Simulation summary

[r2SCAN on HSE06 geometries] InGaZnO4 (P2/m), Zn antisite on the Ga site (Zn_Ga), Ga and Zn ordered in rows, charge +1, spin 1, about Cs symmetry, nucleus: In with 6 O at 2.16 to 2.23 Å, 4.68 Å from the atom with the most spin (remark: a mean over unlike nuclei or directions): NQCC of ¹¹⁵In = 186 MHz, site spin magnetisation (Voronoi-cell integration) = -0.002 electrons
[r2SCAN on HSE06 geometries] β-Ga2O3 (C2/m), Fe on Ga's site, charge +1, spin 2, on the Ga site with 6 O at a mean 2.00 Å, about C1 symmetry, nucleus: O with 1 Fe at 1.84 Å and 2 Ga at 1.90 to 2.06 Å, 1.84 Å from the atom with the most spin (remark: the ground state is unsure): ¹⁷O quadrupole coupling constant = 5.38 MHz, site spin magnetisation (Voronoi-cell integration) = 0.087 electrons
[DD-RSH-CAM] zinc-blende Ge0.5Si0.5 (F-43m), substitutional Re impurity at the Si site (Re_Si) (remark: unreliable, as a larger cell changes the relaxation energy greatly): average vibrational quantum for electron capture by a centre of charge 0 = 30 meV
[rev-vdW-DF2//r2SCAN+rVV10] amorphous HfO2 with 6.7 OH per nm², inhibitor layer of ethanethiol (bound by EtSH + OH* → C2H5S* + H2O), 1.19 nm² cell (remark: r2SCAN+rVV10 missed its lab check on layers' densities and losses; one patch of a glass that a learned potential made): number of molecules per unit area at saturation (until sites run out or further molecules gain over 0.5 eV less than the first) = 3.3 molecules per nm²